DFT results

We ran LAK on r2SCAN geometries on a Ga atom (bonded to 5 O; 2.67 Å from the defect) at an O vacancy (charge 0; the missing O was bonded to 1 In, 1 Ga and 2 Zn; nearest metals Zn at 1.4 Å, Zn at 1.7 Å, In at 2.3 Å, Ga at 2.7 Å and Ga at 3.1 Å) in amorphous InGaZnO4 generated with a cooling rate of 3 K/ps (remark: such values missed their lab check; a learned potential made the glass; includes a lasting rearrangement of the glass) and found that its ⁷¹Ga QCC (C_Q) is 15.2 MHz.